Calculated properties

formula	symmetry	method	average volume per atom [Å³ per atom]
Sr3Pd7Al2	R-3m	PET-OMat-S (machine-learned potential)	20